Ti2VSi6(001) (C222, orthorhombic), 19.4 Å film | r²SCAN | surface energy: 1.92 J/m2
AgInSeSO8 (Cm) | GGA-PBEsol | shear modulus (Hill average): 16.20 GPa | Young's modulus (Hill average): 42.20 GPa | highest zone-centre vibration of the computed cell: 1201 cm⁻¹ | energy of mixing from AgInSe2O8 and AgInS2O8 in the C2/m structure: 3.682 meV/atom | longitudinal speed of sound in a polycrystal: 3.567 km/s | transverse speed of sound in a polycrystal: 1.899 km/s
Ir2Rh (P-3m1, trigonal) | HSEsol | density of states within about 0.2 eV of the Fermi level: 0.752 states/eV per atom | mean Fermi velocity: 7.840 10⁵ m/s
Sc2Pt4AlSi3 (P-4m2, tetragonal), Ge_Si defect (8-fold site), 1 in 12 | r2SCAN+SOC | substitution energy: 0.52 eV
W2MoCrN4(11-20) (P-6m2, hexagonal), 5.6 Å film | HSEsol | work function: 4.51 eV
CuAl2AsSe2(100) (I-4m2, tetragonal), 9.9 Å film | HSE06 (remark: doubtful) | work function: 4.69 eV
Cu2ZnSnO4 (C2/m), neutral Sn vacancy, 32-atom cell, from the pure elements | r2SCAN+D3(BJ) | formation energy: 6.89 eV
NbW4Mo(100) (C2/m, monoclinic), 7.8 Å film | r²SCAN | work function: 4.38 eV
Ir3Co(11-20) (P-6m2, hexagonal), 6.7 Å film | MACE-MPA-0 (machine-learned potential) | surface energy: 2.65 J/m2
ordered CdS0.5Te0.25Se0.25 (I-4, tetragonal) | PET-OMat-S+D3(BJ) (machine-learned potential) | volume: 28.2 Å³/atom
Sc2Au3In(10-10) (P-3m1, trigonal), 8.2 Å film | mBEEF | work function: 4.06 eV
ordered Cd0.4Zn0.6Se(100) (I-4m2, tetragonal), 8.2 Å film | r2SCAN+D3(BJ)-ATM | electron affinity: 3.95 eV
L10 iron platinum (P4/mmm, tetragonal), Ga_Fe defect, 1 in 16 | r²SCAN | lattice constant a: 2.742 Å | lattice constant c: 3.714 Å | mean distance from the doped site to its 12 nearest neighbours: 2.724 Å | change in volume per atom: 0.428 %
Hf4ZrN4 (I4/m), neutral Hf-on-Zr antisite, 36-atom cell | GAM | density of states within about 0.4 eV of the Fermi level: 0.382 states/eV per atom
enargite-type Cu3SbS4, Na_Sb defect, 1 in 4 | optB88-vdW (remark: doubtful: it includes the strain energy of another functional's geometry) | substitution energy: -0.90 eV
TiNiCu2 (P4/nmm), (100) surface, 9.2 Å film | TM (remark: doubtful: it includes the strain energy of another functional's geometry) | surface energy: 2.65 J/m2
Y2TiNbSi2 (P-4m2, tetragonal), Ti_Nb× defect, 24-atom cell | mBEEF (remark: doubtful: the cells may be in different spin or electronic states, so their differences needn't come from the stated change) | spin polarisation near the Fermi level: 24.15 % | net spin moment of the cell: 1.1 μB
Cu3TaS3Te (R3m, rhombohedral), V_S× defect, 32-atom cell | HSEsol | theoretical widest gap near the Fermi level: 1.944 eV | theoretical gap between filled and empty levels: 1.944 eV
AgCuAl2Te4(100) (I-42m, tetragonal), 9.1 Å film | HSE06 | surface energy: 0.74 J/m2
Ti6GaC (R-3) | HSEsol | density of states within about 0.4 eV of the Fermi level: 0.572 states/eV per atom
ordered CaZn2Ga1.5Al0.5 (C222, orthorhombic), Ge_Ga defect (5-fold site), 1 in 9 | HSE06 | substitution energy: -0.23 eV
zirconium tritelluride (ZrTe3) (P21/m, monoclinic), isolated sheet, 1 layer | LDA (remark: doubtful) | work function: 5.07 eV
Nb4Pt (Fmmm, orthorhombic) | r²SCAN | lattice constant a: 3.493 Å | lattice constant b: 4.359 Å | lattice constant c: 22.83 Å | density: 10.83 g/cm³ | mean distance to the nearest neighbour: 2.773 Å | shortest distance between two atoms: 2.759 Å
YPt2Pd (P4/mmm, tetragonal), Pd_i× defect, 32-atom cell | HISS | density of states within about 0.4 eV of the Fermi level: 0.321 states/eV per atom